{"compound": "ZrNbN2", "space_group": "C2/m, no. 12", "method": "r²SCAN+D3(BJ)", "density of states within about 0.4 eV of the Fermi energy [states/eV per atom]": 0.425}
{"compound": "Ti3CoIr2Al6", "space_group": "Cmmm, no. 65", "system": "pressure: 20 GPa", "method": "vdW-DF", "density of states within about 0.4 eV of the Fermi energy [states/eV per atom]": 0.583}
{"compound": "Mg8Cu2AlZn", "space_group": "P422, no. 89", "system": "under uniaxial strain of +1% in the [001] direction", "method": "DFT-PBEsol", "density of states within about 0.4 eV of the Fermi energy [states/eV per atom]": 0.365, "strain energy per atom [meV/atom]": 0.442, "uniaxial stress σ (positive in tension) [GPa]": 0.888}
{"compound": "Cr2WNi9", "space_group": "P-3m1, no. 164", "method": "PBEsol+SOC", "density of states within about 0.4 eV of the Fermi energy [states/eV per atom]": 0.983, "largest single-site spin moment (m_max) [μ_B]": 2.625, "maximum absolute site-resolved orbital moment m_orb [μ_B]": 0.045}
{"compound": "SnGeAs2", "space_group": "I-42d, no. 122", "method": "DFT (r2SCAN)", "remark": "doubtful: it relaxed to a cell whose proportions differ from the given one's by over 8%", "density of states within about 0.4 eV of the Fermi energy [states/eV per atom]": 0.327, "elastic stiffness constant C11 [GPa]": 90.37, "elastic stiffness constant C12 [GPa]": 51.00, "elastic stiffness constant C13 [GPa]": 34.62, "elastic stiffness constant C33 [GPa]": 29.79, "elastic stiffness constant C44 [GPa]": 17.91}
{"compound": "In6GaN2As5", "space_group": "R3m, no. 160", "method": "DFT (r2SCAN)", "density of states within about 0.4 eV of the Fermi energy [states/eV per atom]": 0.110}
{"compound": "TaNbN2", "space_group": "P-6, no. 174", "method": "DFT (r2SCAN)", "density of states within about 0.4 eV of the Fermi energy [states/eV per atom]": 0.147}
{"compound": "Ca6AgAuSn4", "space_group": "I4/mmm", "method": "hybrid DFT (HSE06)", "density of states within about 0.4 eV of the Fermi energy [states/eV per atom]": 0.400}
{"compound": "WMoGeSi3", "space_group": "P4/mmm", "method": "MS-B86bl", "density of states within about 0.4 eV of the Fermi energy [states/eV per atom]": 0.128}
{"compound": "ScCoIr2B2", "space_group": "Cccm, no. 66", "system": "(010)-plane biaxial strain: +2%, cell clamped out of plane", "method": "BLYP", "density of states within about 0.4 eV of the Fermi energy [states/eV per atom]": 0.492}
{"compound": "Au3Sn6BiSb2", "space_group": "C2/m, no. 12", "method": "vdW-DF3-opt2", "density of states within about 0.4 eV of the Fermi energy [states/eV per atom]": 0.477}
{"compound": "NbAu", "space_group": "P4/mmm, no. 123", "method": "DFT (LDA)", "density of states within about 0.4 eV of the Fermi energy [states/eV per atom]": 0.890}
{"compound": "L10 AgPd", "space_group": "P4/mmm", "system": "1 + 1 superlattice", "method": "SG4", "density of states within about 0.4 eV of the Fermi energy [states/eV per atom]": 0.623}
{"compound": "La3Y3InGa2Ge3", "space_group": "C2", "method": "DFT (r2SCAN)", "density of states within about 0.4 eV of the Fermi energy [states/eV per atom]": 0.674}
{"compound": "La2Ni2Zn", "space_group": "C2/m, no. 12", "method": "DFT-PBEsol", "density of states within about 0.4 eV of the Fermi energy [states/eV per atom]": 0.800}
{"compound": "SnGe7C4", "space_group": "P3m1, no. 156", "system": "under uniaxial strain of -0.5% in the [11-20] direction", "method": "LAK", "density of states within about 0.4 eV of the Fermi energy [states/eV per atom]": 0.128}
{"compound": "HfTiWCu", "space_group": "Imm2", "method": "DFT-PBEsol", "density of states within about 0.4 eV of the Fermi energy [states/eV per atom]": 0.733, "frequency of the highest optical mode at Γ in the computed cell [cm⁻¹]": 250.6}
{"compound": "Ag2ZnSiS2Te2", "space_group": "Fmm2, no. 42", "method": "rev-vdW-DF2", "density of states within about 0.4 eV of the Fermi energy [states/eV per atom]": 0.103}
{"compound": "InAl6Sb3As4", "space_group": "C2/m, no. 12", "system": "pressure: 8 GPa", "method": "OFR2", "density of states within about 0.4 eV of the Fermi energy [states/eV per atom]": 0.329}
{"compound": "HfGaAl2", "space_group": "Fmmm, no. 69", "method": "DFT-PBEsol", "density of states within about 0.4 eV of the Fermi energy [states/eV per atom]": 0.304}
{"compound": "SrMgAg2Si2", "space_group": "C2/m, no. 12", "method": "hybrid DFT (HSE06)", "density of states within about 0.4 eV of the Fermi energy [states/eV per atom]": 0.337}
{"compound": "Y6Zn4InGa", "space_group": "C2/m, no. 12", "method": "DFT (r2SCAN)", "density of states within about 0.4 eV of the Fermi energy [states/eV per atom]": 0.658}
{"compound": "PtSe", "space_group": "P42/mmc, no. 131", "method": "SG4", "density of states within about 0.4 eV of the Fermi energy [states/eV per atom]": 0.286, "frequency of the highest optical mode at Γ in the computed cell [cm⁻¹]": 286.3}
{"compound": "LaCeTiAlO6", "space_group": "R3, no. 146", "method": "PBEsol+SOC", "density of states within about 0.4 eV of the Fermi energy [states/eV per atom]": 0.822, "largest single-site spin moment (m_max) [μ_B]": 1.026, "maximum absolute site-resolved orbital moment m_orb [μ_B]": 0.847}